hydroxylated hexagonal La2O3(0001) surface at a coverage of 10.0 OH nm⁻², N atom (in C7H11HfN; bonded to 2 C and Hf; accepting 2 H bonds from O) of the adsorbed product of the step O-H* + O-Hf(C5H5)(NMe2)2* → (O)2Hf(C5H5)(NMe2)* + HNMe2 (earlier: HfCp(NMe2)3 binds at O-H and loses NMe2 as HNMe2), surface coverage 0.83 nm⁻² by r2SCAN ΔSCF on r2SCAN+rVV10 geometries (remark: not checked against measurements; one of several forms of this termination; the surface is metastable, as it has a lower form; the product may have lower forms; a little less sure, as it converged slowly) -> core-level N 1s binding-energy shift relative to N bonded to 2 C and Hf in gaseous HfCp(NMe2)3, a mean over 3 such atoms -0.93 eV, ΔBE_FS(N 1s) vs. N bonded to 2 C and Hf in gas-phase CpHf(NMe2)3, averaged over 3 such atoms -0.79 eV
clean (110) face of SnO2 in the rutile structure, N atom (in C9H17HfN2; bonded to 2 C and Hf; N-C 1.45 to 1.46 Å, N-Hf 2.04 Å) of reacted HfCp(NMe2)3 (split into C9H17HfN2 (on O) and C2H6N (on Sn)), surface coverage 0.78 nm⁻² by r2SCAN ΔSCF on r2SCAN+rVV10 geometries (remark: not checked against measurements; other products may be lower) -> core-level N 1s binding-energy shift relative to N bonded to 2 C and Hf in gaseous HfCp(NMe2)3, a mean over 3 such atoms 1.04 eV, N 1s ΔE_i, initial-state part, relative to N bonded to 2 C and Hf in gaseous HfCp(NMe2)3, averaged over 3 such atoms 2.16 eV, ΔBE_FS(N 1s) vs. N bonded to 2 C and Hf in gas-phase CpHf(NMe2)3, averaged over 3 such atoms -1.12 eV
wurtzite AlN in P63mc, Y on Al's site next to interstitial H, charge +1, atom: N with 1 H at 1.02 Å, 3 Al at 1.95 to 1.98 Å and 1 Y at 2.21 Å, 1.0 Å from the defect by PBEsol ΔSCF on r2SCAN geometries (remark: such values missed their lab check) -> E_B(N 1s) − E_B(N 1s, perfect crystal) 1.83 eV
wurtzite GaN, complex formed by a substitutional Cd impurity at the Ga site and a substitutional Sc impurity at the Ga site, charge -1, atom: N with 2 Ga at 1.88 to 1.89 Å, 1 Sc at 2.01 Å and 1 Cd at 2.18 Å, 2.0 Å from the defect by PBEsol ΔSCF on r2SCAN geometries (remark: such values missed their lab check) -> E_B(N 1s) − E_B(N 1s, perfect crystal) -1.26 eV
fluorinated m-HfO2(-111) slab with 18.3 F atoms per nm² of surface, N atom (bonded to 2 C and Zr, and to Hf of the surface) of intact adsorbed ZrCp(NMe2)3, surface coverage 0.76 nm⁻² by PBEsol ΔSCF on r2SCAN+rVV10 geometries (remark: not checked against measurements; the surface is metastable, as it has a lower form; partly dissociated, with a bond stretched by over 18%; a bond of the surface opens) -> N 1s CLS relative to gas-phase ZrCp(NMe2)3 reference (N bonded to 2 C and Zr, mean over 3 atoms) 2.46 eV
chlorinated α-Al2O3(0001), with 5.1 terminal Cl and 5.1 bridging OH per nm², N atom (in C4H13N2Si; bonded to 2 C and Si, and to Al of the surface) of the adsorbed product of the step O-H* + SiH(NMe2)3 → O-SiH(NMe2)2* + HNMe2, coverage 0.73 per nm² by r2SCAN ΔSCF on r2SCAN+rVV10 geometries (remark: not checked against measurements; the product may have lower forms) -> E_B(N 1s) − E_B(N 1s, N bonded to 2 C and Si in gas-phase SiH(NMe2)3) 2.97 eV, initial-state N 1s CLS (ref.: N bonded to 2 C and Si in gas-phase TDMAS, SiH(NMe2)3) 4.06 eV, final-state contribution to the N 1s core-level shift vs. N bonded to 2 C and Si in gas-phase SiH(NMe2)3 -1.09 eV
bare Pt(111), N atom (bonded to 3 H, and to Pt of the surface) of intact adsorbed NH3, coverage 0.94 per nm² by RPBE ΔSCF on r2SCAN+rVV10 geometries (remark: not checked against measurements) -> work-function-corrected N 1s binding energy shift vs. N with 3 bonded H neighbours in NH3 vapour (Φ of the adsorbate-free surface added) 0.11 eV
pristine W(110), N atom (bonded to H and 2 C, and to W of the surface) of intact adsorbed HNMe2, surface coverage 0.88 nm⁻² by PBEsol ΔSCF on r2SCAN+rVV10 geometries (remark: not checked against measurements) -> core-level N 1s binding-energy shift (relative to N bonded to H and 2 C in gaseous HNMe2, after adding the adsorbate-free surface's work function) 0.11 eV
Si(100)-(2×1) with one OH and one H coadsorbed on each dimer in a non-alternating arrangement along the row, N atom (in C6H19AlN3; bonded to 2 C and Al; accepting an H bond from O) of reacted Al(NMe2)3 (turned into C6H19AlN3 (with H from the slab, on O)), surface coverage 0.85 nm⁻² by HSE06 ΔSCF on r2SCAN+rVV10 geometries (remark: not checked against measurements; the surface is metastable, as it has a lower form; other products may be lower) -> N 1s BE shift referenced to N with 2 C and one Al as bonded neighbours in Al(NMe2)3 vapour -0.71 eV
pristine Ru(0001), N atom (bonded to C and Mo, and to Ru of the surface) of intact adsorbed Mo(NtBu)2(NMe2)2, surface coverage 0.63 nm⁻² by PBEsol ΔSCF on r2SCAN+rVV10 geometries (remark: not checked against measurements; partly dissociated, with a bond stretched by over 18%) -> core-level N 1s binding-energy shift (relative to N bonded to C and Mo in gaseous Mo(NtBu)2(NMe2)2, after adding the adsorbate-free surface's work function) 0.19 eV
rock-salt MgO, complex formed by a substitutional F impurity at the O site and a substitutional N impurity at the O site, charge 0, atom: N with 6 Mg at 2.04 to 2.08 Å, part of the defect by HSE06 ΔSCF on r2SCAN geometries (remark: such values missed their lab check) -> N 1s core-level binding energy shift relative to substitutional N on the O site in charge state -1 0.56 eV
bare amorphous InGaZnO4 substrate, N atom (in C2H6N; bonded to 2 C, and to Ga and In of the surface) of the adsorbed product of the step Hf(NMe2)3* → Hf(NMe2)2* + NMe2* (earlier: Hf(NMe2)4 dissociates at its bond to NMe2), surface coverage 0.86 nm⁻² by PBEsol ΔSCF on r2SCAN+rVV10 geometries (remark: not checked against measurements; one small patch, and a learned potential made the glass; the product may have lower forms) -> shift of the nitrogen 1s binding energy from that of nitrogen bonded to 2 C and one Hf in tetrakis(dimethylamino)hafnium vapour 1.90 eV